Calculated properties

VWMo$_{2}$Si$_{8}$ (#47); r²SCAN+SOC; mean atomic volume 13.2 A^3/atom
Mg2Zn3S4Se (R3m); DFT (r2SCAN); electron effective mass m* 0.21 m_0